First-principles data

r²SCAN run on ScNi3B2 [Imma] finished: field gradient Vzz (Sc) = 2.33 ×10²¹ V/m², field gradient's asymmetry (Sc) = 0.33, quadrupole coupling size (Sc) = 12.4 MHz, highest NQR line (Sc) = 2.63 MHz, field gradient Vzz (B) = 0.69 ×10²¹ V/m², field gradient's asymmetry (B) = 0.90
r2SCAN+U run on monoclinic LiAc2WO6 [#14] finished: field gradient Vzz (W) = -26.5 ×10²¹ V/m², field gradient's asymmetry (W) = 0.05
r²SCAN run on orthorhombic Pd5PtSb2 [#55] finished: field gradient Vzz (Sb) = 0.85 ×10²¹ V/m², field gradient's asymmetry (Sb) = 0.18, quadrupole coupling size (Sb) = 11.2 MHz, highest NQR line (Sb) = 3.33 MHz
r²SCAN run on tetragonal CaCuN [#123] finished: field gradient Vzz (Ca) = 8.73 ×10²¹ V/m², field gradient's asymmetry (Ca) = 0.00, quadrupole coupling size (Ca) = 8.61 MHz, highest NQR line (Ca) = 1.85 MHz, field gradient Vzz (Cu) = -9.69 ×10²¹ V/m², field gradient's asymmetry (Cu) = 0.00
r²SCAN run on hexagonal Ba5Er2Al2ZrO13 [#194] finished: field gradient Vzz (Al) = -0.039 ×10²¹ V/m², field gradient's asymmetry (Al) = 0.00, quadrupole coupling size (Al) = 0.140 MHz, highest NQR line (Al) = 0.042 MHz, field gradient Vzz (Zr) = -3.47 ×10²¹ V/m², field gradient's asymmetry (Zr) = 0.00
r2SCAN+U run on orthorhombic SrCaMnTiO6 [#28] finished: field gradient Vzz (Ti) = 3.62 ×10²¹ V/m², field gradient's asymmetry (Ti) = 0.20, quadrupole coupling size (Ti) = 21.6 MHz, highest NQR line (Ti) = 4.61 MHz
r²SCAN run on SrY4Zn5 [P4/mmm] finished: field gradient Vzz (Sr) = -5.95 ×10²¹ V/m², field gradient's asymmetry (Sr) = 0.00, quadrupole coupling size (Sr) = 43.9 MHz, highest NQR line (Sr) = 7.32 MHz
r²SCAN run on monoclinic Sc8NiGa2 [#12] finished: field gradient Vzz (Ni) = 2.19 ×10²¹ V/m², field gradient's asymmetry (Ni) = 0.31, quadrupole coupling size (Ni) = 8.59 MHz, highest NQR line (Ni) = 4.36 MHz, field gradient Vzz (Ga) = 4.07 ×10²¹ V/m², field gradient's asymmetry (Ga) = 0.32
r²SCAN run on Ba3Pt2ZrO9 [P63/mmc] finished: field gradient Vzz (Zr) = 1.30 ×10²¹ V/m², field gradient's asymmetry (Zr) = 0.00, quadrupole coupling size (Zr) = 5.51 MHz, highest NQR line (Zr) = 1.65 MHz
r2SCAN+rVV10 run on rhombohedral YScSb2 [#166] finished: field gradient Vzz (Sb) = 0.30 ×10²¹ V/m², field gradient's asymmetry (Sb) = 0.00, quadrupole coupling size (Sb) = 4.00 MHz, highest NQR line (Sb) = 1.20 MHz
r2SCAN+rVV10 run on BaYAuTe3 [Cmcm] finished: field gradient Vzz (Ba) = -1.84 ×10²¹ V/m², field gradient's asymmetry (Ba) = 0.21, quadrupole coupling size (Ba) = 10.5 MHz, highest NQR line (Ba) = 5.29 MHz, field gradient Vzz (Y) = -2.18 ×10²¹ V/m², field gradient's asymmetry (Y) = 0.99
r²SCAN run on cubic Ni3PdO [#221] finished: field gradient Vzz (Ni) = 6.48 ×10²¹ V/m², field gradient's asymmetry (Ni) = 0.00, quadrupole coupling size (Ni) = 25.4 MHz, highest NQR line (Ni) = 12.7 MHz, field gradient Vzz (Pd) = 0.00 ×10²¹ V/m², field gradient Vzz (O) = 0.00 ×10²¹ V/m²
r²SCAN run on monoclinic SrCa2RhO6 [#14] finished: field gradient Vzz (Sr) = -8.71 ×10²¹ V/m², field gradient's asymmetry (Sr) = 0.37, quadrupole coupling size (Sr) = 64.2 MHz, highest NQR line (Sr) = 10.6 MHz, field gradient Vzz (Ca) = 3.28 ×10²¹ V/m², field gradient's asymmetry (Ca) = 0.91
r²SCAN run on tetragonal LaRh3P [#107] finished: field gradient Vzz (La) = 0.44 ×10²¹ V/m², field gradient's asymmetry (La) = 0.00, quadrupole coupling size (La) = 2.19 MHz, highest NQR line (La) = 0.470 MHz, field gradient Vzz (P) = -3.94 ×10²¹ V/m², field gradient's asymmetry (P) = 0.00
r²SCAN run on tetragonal TiNbCu2Si4 [#99] finished: field gradient Vzz (Ti) = -0.67 ×10²¹ V/m², field gradient's asymmetry (Ti) = 0.00, quadrupole coupling size (Ti) = 4.01 MHz, highest NQR line (Ti) = 0.860 MHz, field gradient Vzz (Nb) = -2.12 ×10²¹ V/m², field gradient's asymmetry (Nb) = 0.00
r²SCAN run on tetragonal ZrCuAl2 [#123] finished: field gradient Vzz (Zr) = 2.22 ×10²¹ V/m², field gradient's asymmetry (Zr) = 0.00, quadrupole coupling size (Zr) = 9.43 MHz, highest NQR line (Zr) = 2.83 MHz, field gradient Vzz (Cu) = 3.42 ×10²¹ V/m², field gradient's asymmetry (Cu) = 0.00
r2SCAN+rVV10 run on triclinic C26H24Br2CoN4O8 [#2] finished: field gradient Vzz (Co) = -12.4 ×10²¹ V/m², field gradient's asymmetry (Co) = 0.94, quadrupole coupling size (Co) = 126 MHz, highest NQR line (Co) = 24.5 MHz, field gradient Vzz (Br) = 73.3 ×10²¹ V/m², field gradient's asymmetry (Br) = 0.09
r²SCAN run on hexagonal AgCoS2 [#194] finished: field gradient Vzz (Ag) = -20.4 ×10²¹ V/m², field gradient's asymmetry (Ag) = 0.00, field gradient Vzz (Co) = 3.47 ×10²¹ V/m², field gradient's asymmetry (Co) = 0.00, quadrupole coupling size (Co) = 35.3 MHz, highest NQR line (Co) = 7.56 MHz
r²SCAN run on tetragonal Nb5Si2Sb [#140] finished: field gradient Vzz (Si) = 2.11 ×10²¹ V/m², field gradient's asymmetry (Si) = 0.24, field gradient Vzz (Sb) = 7.96 ×10²¹ V/m², field gradient's asymmetry (Sb) = 0.00, quadrupole coupling size (Sb) = 104 MHz, highest NQR line (Sb) = 31.3 MHz
r²SCAN run on triclinic KTiHF6 [#1] finished: field gradient Vzz (K) = 0.93 ×10²¹ V/m², field gradient's asymmetry (K) = 0.68, quadrupole coupling size (K) = 1.36 MHz, highest NQR line (K) = 0.731 MHz, field gradient Vzz (Ti) = -5.21 ×10²¹ V/m², field gradient's asymmetry (Ti) = 0.74
r²SCAN run on Ce2Ni2In [P4/mbm] finished: field gradient Vzz (Ni) = 6.69 ×10²¹ V/m², field gradient's asymmetry (Ni) = 0.17, quadrupole coupling size (Ni) = 26.2 MHz, highest NQR line (Ni) = 13.2 MHz, field gradient Vzz (In) = 7.69 ×10²¹ V/m², field gradient's asymmetry (In) = 0.00
r²SCAN run on cubic W3Ni2N [#213] finished: field gradient Vzz (W) = 22.4 ×10²¹ V/m², field gradient's asymmetry (W) = 0.63, field gradient Vzz (Ni) = 0.08 ×10²¹ V/m², field gradient's asymmetry (Ni) = 0.00, quadrupole coupling size (Ni) = 0.313 MHz, highest NQR line (Ni) = 0.157 MHz
r²SCAN run on orthorhombic Y2ScRhGa3Sn2 [#38] finished: field gradient Vzz (Y) = 1.99 ×10²¹ V/m², field gradient's asymmetry (Y) = 0.45, field gradient Vzz (Sc) = 0.76 ×10²¹ V/m², field gradient's asymmetry (Sc) = 0.19, quadrupole coupling size (Sc) = 4.07 MHz, highest NQR line (Sc) = 0.869 MHz
r2SCAN+U+rVV10 run on tetragonal Cs2VCl5F [#107] finished: field gradient Vzz (Cs) = 4.09 ×10²¹ V/m², field gradient's asymmetry (Cs) = 0.61, quadrupole coupling size (Cs) = 0.340 MHz, highest NQR line (Cs) = 0.070 MHz, field gradient Vzz (V) = 5.03 ×10²¹ V/m², field gradient's asymmetry (V) = 0.00
r²SCAN run on Mg8Zn [I4/mmm] finished: field gradient Vzz (Zn) = -0.54 ×10²¹ V/m², field gradient's asymmetry (Zn) = 0.00, quadrupole coupling size (Zn) = 1.60 MHz, highest NQR line (Zn) = 0.479 MHz
r2SCAN+U+rVV10 run on francisite-type BiCu3O2(SeO3)2I finished: field gradient Vzz (I) = -16.3 ×10²¹ V/m², field gradient's asymmetry (I) = 0.25, quadrupole coupling size (I) = 272 MHz, highest NQR line (I) = 80.5 MHz
r²SCAN run on monoclinic YSn3S6 [#11] finished: field gradient Vzz (Y) = 3.37 ×10²¹ V/m², field gradient's asymmetry (Y) = 0.43
r2SCAN+rVV10 run on monoclinic C7H6MnN4O2 [#14] finished: field gradient Vzz (Mn) = 2.93 ×10²¹ V/m², field gradient's asymmetry (Mn) = 0.66, quadrupole coupling size (Mn) = 23.4 MHz, highest NQR line (Mn) = 6.55 MHz
r2SCAN+rVV10 run on monoclinic CaN2F2 [#12] finished: field gradient Vzz (Ca) = 5.15 ×10²¹ V/m², field gradient's asymmetry (Ca) = 0.01, quadrupole coupling size (Ca) = 5.08 MHz, highest NQR line (Ca) = 1.09 MHz, field gradient Vzz (N) = -11.5 ×10²¹ V/m², field gradient's asymmetry (N) = 0.02
r²SCAN run on LaMg6Sn2 [P4/mmm] finished: field gradient Vzz (La) = 4.24 ×10²¹ V/m², field gradient's asymmetry (La) = 0.00, quadrupole coupling size (La) = 21.1 MHz, highest NQR line (La) = 4.53 MHz, field gradient Vzz (Sn) = 15.1 ×10²¹ V/m², field gradient's asymmetry (Sn) = 0.00
r²SCAN run on tetragonal Ti2FeNiRh2Al2 [#115] finished: field gradient Vzz (Ti) = -0.63 ×10²¹ V/m², field gradient's asymmetry (Ti) = 1, quadrupole coupling size (Ti) = 3.77 MHz, highest NQR line (Ti) = 0.721 MHz, field gradient Vzz (Fe) = 0.45 ×10²¹ V/m², field gradient's asymmetry (Fe) = 0.00
r2SCAN+rVV10 run on Ruddlesden-Popper Rb3Cd2Cl7 finished: field gradient Vzz (Cd) = -2.37 ×10²¹ V/m², field gradient's asymmetry (Cd) = 0.00